crystal	space group	system	method	remark	near-Fermi-level density of states (DOS, window half-width ≈ 0.4 eV) [states/eV per atom]	spin polarization near the Fermi level [%]
triuranium octoxide	Cmmm, orthorhombic	+2.25% biaxial strain in the (010) plane, other dimensions held	DFT (PBEsol)	doubtful	0.937	71.41